Calculated properties

Zn2CdMgO4 [Cm]; MACE-MPA-0 (machine-learned potential); lowest zone-centre optic mode frequency (negative when imaginary): 66.11 cm^-1
indium oxide [Pbcn]; RPBE; calculated energy gap: 1.14 eV [experiment: In2O3 (bixbyite, Ia-3): band gap = 2.9 eV]
SnZn2SiO6 [R3]; SevenNet-l3i5 (machine-learned potential); lowest zone-centre optic mode frequency (negative when imaginary): 93.63 cm^-1
titanium orthosilicate [P-6m2]; r2SCAN meta-GGA; mass density: 1.890 g/cm³; mean distance to the closest neighbouring atom: 1.661 Å; unit-cell parameter a: 5.592 Å; lattice parameter c: 9.081 Å; avg. NN distance at the Ti site (4 neighbors): 1.803 Å
TaGeSi [I4mm], +1.5% biaxial strain in the (001) plane; PET-OMAD-S (machine-learned potential); strain energy Es: 6.432 meV/atom; average in-plane stress (σxx + σyy)/2 (tensile > 0): 4.423 GPa
Re2S3Te [P3m1]; rSCAN; total magnetic moment per atom: 0.11 μ_B/atom
Ge5Si [Imm2], +0.75% biaxial strain in the (001) plane; r2SCAN meta-GGA (remark: without LO-TO splitting); maximum zone-center phonon frequency (no LO-TO splitting): 390 cm^-1
Ga2Ge2O7 [Fd-3m]; HSE06@PBE; calculated energy gap: 2.25 eV
WMo3S8 [Imm2]; r²SCAN+rVV10 (remark: doubtful: it includes the strain energy of another functional's geometry); enthalpy of formation: -1.03 eV atom⁻¹
gallium nitride, -1.5% biaxial strain in the (0001) plane; GGA-PBE; electron effective mass: 0.16 mₑ [experiment: unstrained GaN (P63mc): electron mass = 0.2 m_e]
ZnMg6O7 [R-3m], +1.6% uniaxial strain along [0001]; rigid-ion Morse (force field); V/N: 9.5 Å^3/atom
Nb2S3Se [P-3m1]; PBE+D3(BJ); mass density: 5.173 g/cm³; mean distance to the closest neighbouring atom: 2.485 Å; unit-cell parameter a: 3.335 Å; lattice parameter c: 24.06 Å
Ga2SbAs [P3m1], P3m1 order with 50% unlike pairs; PET-OMat-S+D3(BJ) (machine-learned potential); energy relative to the P3m1 ordering with 25% unlike pairs: 1.317 meV/atom
AlZrB4 [Pmmm]; GGA-PBE (remark: without LO-TO splitting); maximum zone-center phonon frequency (no LO-TO splitting): 933 cm^-1
ScSbSeTe2, two-dimensional (2D) nanosheet, +1% uniaxial strain along a shortest lattice vector, other dimensions held; GGA-PBE (remark: doubtful: the k-points may have missed a band edge, or a crossing of bands); ionization potential: 5.82 eV
HfSi3O8 [C2], at 9 GPa; GGA-PBE; electron effective mass: 1.94 mₑ